Calculated properties

Crystal	Space group	System	Method	Result
SnCd6S3Se4	Cm	(001)-plane biaxial strain: +2%	r²SCAN	maximum first-shell bond length around selenium 3.017 angstrom; lattice strain Δd/d0 of the (001) planes -1.666 %
CoSe2	C2/m	at a pressure of 6 GPa	r²SCAN	maximum first-shell bond length around selenium 2.526 angstrom; change in cell volume -5.183 %
Mg2Cd8SeSTe8	P1	at a pressure of 6 GPa	r²SCAN	maximum first-shell bond length around selenium 2.612 angstrom; change in cell volume -10.49 %
Ge3Se4	C2/m	(010)-plane biaxial strain: +0.8%	r²SCAN	maximum first-shell bond length around selenium 2.841 angstrom; lattice strain Δd/d0 of the (010) planes -0.504 %
SnZr3Se6Te2	P1	at a pressure of 3 GPa	r²SCAN+D3(BJ)	maximum first-shell bond length around selenium 2.826 angstrom; change in cell volume -7.989 %
HfTaW6S12Se4	Imm2	at 0.5 GPa	r²SCAN+D3(BJ)	maximum first-shell bond length around selenium 2.594 angstrom; change in cell volume -1.118 %
HfZrTi2S4Se4	C2/m	at 1 GPa	r²SCAN+D3(BJ)	maximum first-shell bond length around selenium 2.652 angstrom; change in cell volume -2.819 %
SnGe4Se5	Immm	[001] axis strained uniaxially by +2%	r²SCAN	maximum first-shell bond length around selenium 2.987 angstrom